L12 Pt$_{3}$Sn | PET-OMAD-S (machine-learned potential) | softest optical mode frequency at q = 0 (negative if unstable) 92.20 cm^-1
CoNiRh$_{4}$S$_{8}$ (F$\bar{4}$3m) | MACE-MPA-0 (machine-learned potential) | softest optical mode frequency at q = 0 (negative if unstable) 84.27 cm^-1
K$_{2}$HgTiTe$_{4}$ (I$\bar{4}$2m), -3% isotropic strain within the (001) plane | GGA-PBE | softest optical mode frequency at q = 0 (negative if unstable) 30.46 cm^-1
TiMoN$_{2}$ (P6$_{3}$/mmc) | PET-OMAD-S (machine-learned potential) | softest optical mode frequency at q = 0 (negative if unstable) 118.4 cm^-1
KCdSb (P4/nmm), ε = +1.5% along [110], all other strain components zero | GGA-PBEsol (remark: doubtful) | softest optical mode frequency at q = 0 (negative if unstable) 35.48 cm^-1
CsKSnN2 (P-4m2) | PET-OMat-S (machine-learned potential) | softest optical mode frequency at q = 0 (negative if unstable) -247.6 cm^-1
TiCr$_{3}$N$_{4}$ (Pm$\bar{3}$m) | PET-OMat-S (machine-learned potential) | softest optical mode frequency at q = 0 (negative if unstable) 87.37 cm^-1
Na$_{2}$MgF$_{4}$ (I4/mmm) | GGA-PBEsol | softest optical mode frequency at q = 0 (negative if unstable) -48.98 cm^-1 | direction-averaged optical dielectric constant 1.885 | isotropically averaged refractive index n(λ → ∞) 1.373 | birefringence (n$_{e}$ − n$_{o}$) -0.015
Ag$_{2}$HgI$_{4}$ (I$\bar{4}$), -1.2% isotropic strain within the (001) plane | GGA-PBEsol | softest optical mode frequency at q = 0 (negative if unstable) 28.22 cm^-1
Al$_{4}$PAs$_{2}$Sb (R3m) | GFN1-xTB (tight binding) | softest optical mode frequency at q = 0 (negative if unstable) -25.07 cm^-1
HfMoN$_{2}$ (P$\bar{6}$m2), at 3 gigapascals | GGA-PBEsol | softest optical mode frequency at q = 0 (negative if unstable) 159.2 cm^-1
Ge$_{6}$SSe$_{5}$ (P2/m) | SevenNet-l3i5 (machine-learned potential) | softest optical mode frequency at q = 0 (negative if unstable) -105.6 cm^-1
MoAg (Cmmm) | PET-OMat-S (machine-learned potential) | softest optical mode frequency at q = 0 (negative if unstable) 116.8 cm^-1
H$_{2}$NiO$_{2}$ (P$\bar{3}$m1), biaxially strained by +1.5% in the (0001) plane, cell otherwise fixed | r²SCAN+rVV10 | softest optical mode frequency at q = 0 (negative if unstable) 320.1 cm^-1
Zr$_{3}$Sn (Fm$\bar{3}$m), using the Ti$_{3}$Sn cell parameters | r²SCAN | softest optical mode frequency at q = 0 (negative if unstable) 161.2 cm^-1
HfSi (Cmmm), on the lattice of TiSi | GGA-PBEsol | softest optical mode frequency at q = 0 (negative if unstable) 176.8 cm^-1
In4TeSeS2 (P3m1) | PBE+D3(BJ) | softest optical mode frequency at q = 0 (negative if unstable) 19.32 cm^-1
ThTc2Si2 (I4/mmm), +0.8% biaxial strain in the (001) plane | GGA-PBEsol | softest optical mode frequency at q = 0 (negative if unstable) 91.51 cm^-1
CuPt-ordered GaP$_{0.5}$As$_{0.5}$ | GFN1-xTB (tight binding) | softest optical mode frequency at q = 0 (negative if unstable) 58.97 cm^-1
Tl2PdCl4 (P4/mmm) | MACE-MPA-0 (machine-learned potential) | softest optical mode frequency at q = 0 (negative if unstable) 18.24 cm^-1
ordered Hg$_{0.25}$Zn$_{0.75}$S (P3m1) | Stillinger-Weber (force field) | softest optical mode frequency at q = 0 (negative if unstable) 45.34 cm^-1
BaAl$_{2}$SnO$_{6}$ (P4/mmm) | rigid-ion Morse (force field) | softest optical mode frequency at q = 0 (negative if unstable) -140.8 cm^-1
rock-salt HfC (Fm-3m), -2% uniaxial strain along [001] | PET-MAD-S 1.6 (machine-learned potential) | softest optical mode frequency at q = 0 (negative if unstable) 398.1 cm^-1
ordered AlP$_{0.75}$As$_{0.25}$ (Amm2) | PET-OMAD-S (machine-learned potential) | softest optical mode frequency at q = 0 (negative if unstable) 76.62 cm^-1